Simulation summary

r2SCAN+rVV10 predicts that monoclinic TiSn$_3$S$_4$Se$_4$ [Pm, monoclinic] (+3% uniaxial strain along [010], other dimensions held) has a strain energy of 7.003 meV/atom and a σ (uniaxial, tension positive) of 3.202 GPa.

MACE-MPA-0 (machine-learned potential) predicts that orthorhombic MoCo$_5$PtAl [Amm2, orthorhombic] has a bulk elastic modulus of 211 GPa.

r2SCAN+rVV10 gives orthorhombic Co$_5$Al$_6$ [Immm, orthorhombic] a formation energy of -0.5 eV atom⁻¹.

DFT (r2SCAN) predicts that cubic Cs$_2$NbI$_6$ [Fm$\bar{3}$m, cubic] has a formation energy of -1.3 eV atom⁻¹.

DFT (r2SCAN) predicts that tetragonal Nb$_2$Al [I4/mmm, tetragonal] has a bulk elastic modulus of 156 GPa.

DFT (PBEsol) gives orthorhombic TaV$_2$Cr$_4$Mo [Pmmm, orthorhombic] a formation energy of 0.0 eV atom⁻¹.

HSE06+D3 predicts that trigonal Sb$_4$TeSe$_3$Cl$_4$ [P3m1, trigonal] (-1.6% biaxial strain in the (0001) plane) has an average volume per atom of 30 Å³/atom.

DFT (r2SCAN) gives trigonal AgAuCu$_3$In [P$\bar{3}$m1, trigonal] (P-3m1 order with 100% unlike pairs) a mass density of 11.28 g/cm³, a mean distance to the closest neighbouring atom of 2.661 Å, a lattice parameter a of 4.391 Å and a c lattice constant of 10.76 Å.

DFT (r2SCAN) gives tetragonal La$_2$CoIr$_3$B$_4$C$_2$ [P4$_2$/nnm, tetragonal] a formation energy of -0.6 eV atom⁻¹.

PET-OMat-S (machine-learned potential) gives tetragonal V$_5$RhSi$_2$ [P$\bar{4}$m2, tetragonal] an average volume per atom of 13 Å³/atom.

DFT (r2SCAN) gives rhombohedral LuBiO$_2$ [R$\bar{3}$m, rhombohedral] (-0.75% uniaxial strain along [0001]) an average volume per atom of 18 Å³/atom.

DFT (r2SCAN) gives RhPdAs [P4/nmm] an average volume per atom of 16 Å³/atom.

PET-MAD-S 1.6 (machine-learned potential) predicts that A15 V$_3$Sn (-3.6% uniaxial strain along [111]) has a strain energy of 7.017 meV/atom and a σ (uniaxial, tension positive) of -3.864 GPa.

DFT (r2SCAN) predicts that orthorhombic Sc$_2$TaNbO$_8$ [Pnc2, orthorhombic] (+1.2% biaxial strain in the (001) plane) has an average volume per atom of 12 Å³/atom.

DFT (LDA) gives monoclinic Sc$_4$ZrSe [C2/c, monoclinic] (remark: doubtful: it includes the strain energy of another functional's geometry) a formation energy of -0.4 eV atom⁻¹.

DFT (r2SCAN) predicts that SrMg3PbN4 [Cm] (under uniaxial strain of +3% in the [001] direction, other dimensions fixed) (remark: doubtful) has a m$_h$* (harmonic average over directions) of 1.202 m0.

optB88-vdW predicts that monoclinic Cu$_2$MgSnS$_3$Se [Cc, monoclinic] has a calculated band gap E$_g$ of 0.0 eV.

DFT (PBEsol) predicts that Ag4TeSe5 [I4/m] has a formation energy of -0.1 eV atom⁻¹.

DFT (PBEsol) gives tetragonal Ni$_2$B [I4/mcm, tetragonal] (+1% uniaxial strain along [001], other dimensions held) a density of states N(E) averaged over approximately E$_F$ ± 0.2 eV of 0.607 states/eV per atom, a strain energy of 1.029 meV/atom and a σ (uniaxial, tension positive) of 3.874 GPa.

r2SCAN+D3(BJ)-ATM gives Cu3AlGa2Te6 [P31m] a density of states N(E) averaged over approximately E$_F$ ± 0.4 eV of 0.217 states/eV per atom.

r2SCAN+D3(BJ) gives rhombohedral In$_3$GaTeSe$_3$ [R3m, rhombohedral] an average volume per atom of 30 Å³/atom.

DFT (PBEsol) gives trigonal Ba$_3$La$_6$CoCu$_2$ [P$\bar{3}$1m, trigonal] (P-31m order with 33% unlike pairs) a density of states N(E) averaged over approximately E$_F$ ± 0.4 eV of 1.476 states/eV per atom and an energy measured from that of the P$\bar{3}$1m ordering with an unlike-pair fraction of 67% of 7.652 meV/atom.

SCAN0 gives cubic ReSTe [F$\bar{4}$3m, cubic] (+3% uniaxial strain along [110]) a calculated direct gap E$_g$,dir of 1.612 eV.

vdW-DF3-opt2 predicts that orthorhombic ZrTiS$_2$ [Pmma, orthorhombic] has a formation energy of -1.7 eV atom⁻¹.

DFT (r2SCAN) gives hexagonal Cr$_2$N (+3% uniaxial strain along [1-100], other dimensions held) a calculated band gap E$_g$ of 0.0 eV. Experiment gives unstrained Cr2N (P-31m) a band gap of 0 eV (metallic, no gap).

r2SCAN+SOC predicts that orthorhombic AgAuIn$_4$ [Pmma, orthorhombic] (remark: doubtful: it includes the strain energy of another functional's geometry) has an energy per atom referenced to the P$\bar{6}$m2 atomic arrangement of -5.419 meV/atom.

LDA (VWN) gives CsLaS2 [R-3m] (+1.6% biaxial strain in the (11-20) plane) (remark: doubtful) an average electron effective mass of 0.59 m0.

PET-OMat-S (machine-learned potential) gives CdCoAl4O8 [F-43m] a minimum optical phonon frequency ω$_{min}$ at the Γ point (imaginary modes negative) of 154.0 cm-1.

TM predicts that AsSb2S4 [R-3m] has a density of states N(E) averaged over approximately E$_F$ ± 0.2 eV of 0.348 states/eV per atom.

r2SCAN+D4 gives Cu5PO4Te [P4/nmm] (remark: doubtful) an average ε$_∞$ of 8.507 and an orientationally averaged refractive index in the long-wavelength limit of 2.917.

DFT (PBEsol) predicts that LiGa3 [Cmmm] has an average volume per atom of 17 Å³/atom.

TASK gives Ge2Sn2STe3 [Pmmm] a calculated band gap E$_g$ of 0.0 eV.